compound & system & functional & remark & result \\
\hline
2H-WSe2 (P63/mmc) with Sb on 6.25% of the Se sites (2.0×10²¹ cm⁻³) & bulk layered crystal, periodic array of neutral dopants, at the undoped r2SCAN+rVV10 lattice, no spin-orbit coupling & r²SCAN on r²SCAN+rVV10 geometries & not checked against measurements & hole Fermi energy Ev − EF of the undoped host at equal hole density in the rigid-band approximation 0.456 eV; N(EF) of the undoped host with rigid bands at the same hole concentration 1.2e+22 per eV per cm³ \\
AlP (F-43m) with Cd on 6.25% of the Al sites (1.5×10²¹ cm⁻³) & periodic array of neutral dopants, at the undoped r2SCAN lattice, no spin-orbit coupling & r2SCAN meta-GGA & not checked against measurements & EV − EF (undoped host with the same number of holes in jellium) 0.206 eV \\
InAlP2:Zn (P-4m2, [Zn] = 6.8×10²⁰ cm⁻³, 6.25% of In sites) & ordered alloy, periodic dopants in charge state q = 0, undoped lattice parameters from r2SCAN, w/o SOC & TASK on r²SCAN geometries & not checked against measurements & hole Fermi energy Ev − EF of the undoped host at equal hole density in the rigid-band approximation 0.220 eV; N(EF) of the undoped host with rigid bands at the same hole concentration 6.5e+21 per eV per cm³ \\
bulk AlSb (F-43m) in which Ge substitutes for 6.25% of the Sb (N_Ge = 1.1×10²¹ cm⁻³) & neutral dopants in a periodic supercell, lattice constants fixed at the undoped r2SCAN+rVV10 values, without SOC & TASK on r²SCAN geometries & not checked against measurements & energy difference between the valence band edge and the Fermi level (Ev − EF) 0.272 eV; height of the conduction-band minimum (CBM) above the Fermi energy 2.297 eV \\
bulk SiGe (F-43m) in which 1.56% of the germanium sites are occupied by zinc (impurity density 3.7×10²⁰ cm⁻³) & ordered alloy, periodic dopants in charge state q = 0, undoped lattice parameters from r2SCAN, w/o SOC & TASK on r²SCAN geometries & not checked against measurements & EV − EF (undoped host with the same number of holes in jellium) 0.329 eV \\
GaAlAs2:Cd (P-4m2, [Cd] = 6.8×10²⁰ cm⁻³, 6.25% of Ga sites) & ordered alloy, periodic dopants in charge state q = 0, undoped lattice parameters from r2SCAN, w/o SOC & TASK on r²SCAN geometries & not checked against measurements & hole Fermi energy Ev − EF of the undoped host at equal hole density in the rigid-band approximation 0.192 eV; N(EF) of the undoped host with rigid bands at the same hole concentration 5.7e+21 per eV per cm³ \\
bulk InP (F-43m) in which 3.12% of the indium sites are occupied by manganese (impurity density 6.1×10²⁰ cm⁻³) & neutral dopant array, unrelaxed cell (undoped r2SCAN+rVV10 lattice), site symmetry -43m, SOC off & r2SCAN meta-GGA & not checked against measurements & energy difference between the valence band edge and the Fermi level (Ev − EF) 0.064 eV; height of the conduction-band minimum (CBM) above the Fermi energy 1.132 eV \\
GaAlAs2:Be (P-4m2, [Be] = 6.8×10²⁰ cm⁻³, 6.25% of Ga sites) & ordered alloy, periodic dopants in charge state q = 0, undoped lattice parameters from r2SCAN, w/o SOC & HSE06 on r²SCAN geometries & not checked against measurements & energy difference between the valence band edge and the Fermi level (Ev − EF) 0.193 eV; height of the conduction-band minimum (CBM) above the Fermi energy 2.014 eV \\
bulk GaSb (F-43m) in which 1.56% of the gallium sites are occupied by cadmium (impurity density 2.7×10²⁰ cm⁻³) & neutral dopants in a periodic supercell, lattice constants fixed at the undoped r2SCAN+rVV10 values, without SOC & TASK on r²SCAN geometries & not checked against measurements & hole Fermi energy Ev − EF of the undoped host at equal hole density in the rigid-band approximation 0.175 eV; N(EF) of the undoped host with rigid bands at the same hole concentration 2.5e+21 per eV per cm³ \\
bulk AlSb (F-43m) in which Mg substitutes for 6.25% of the Al (N_Mg = 1.1×10²¹ cm⁻³) & neutral dopants in a periodic supercell, lattice constants fixed at the undoped r2SCAN+rVV10 values, without SOC & LAK on r²SCAN geometries & not checked against measurements & hole Fermi energy Ev − EF of the undoped host at equal hole density in the rigid-band approximation 0.281 eV; N(EF) of the undoped host with rigid bands at the same hole concentration 6.1e+21 per eV per cm³ \\
bulk AlP (F-43m) in which 3.12% of the aluminum sites are occupied by magnesium (impurity density 7.6×10²⁰ cm⁻³) & periodic charge-neutral doping, pristine r2SCAN lattice constants, SOC not included & TASK on r²SCAN geometries & not checked against measurements & hole Fermi energy Ev − EF of the undoped host at equal hole density in the rigid-band approximation 0.132 eV; N(EF) of the undoped host with rigid bands at the same hole concentration 8.3e+21 per eV per cm³ \\
bulk InAs (F-43m) in which 1.56% of the indium sites are occupied by mercury (impurity density 2.8×10²⁰ cm⁻³) & neutral dopants in a periodic supercell, lattice constants fixed at the undoped r2SCAN+rVV10 values, without SOC & LAK on r²SCAN geometries & not checked against measurements & hole Fermi energy Ev − EF of the undoped host at equal hole density in the rigid-band approximation 0.111 eV; N(EF) of the undoped host with rigid bands at the same hole concentration 3.8e+21 per eV per cm³ \\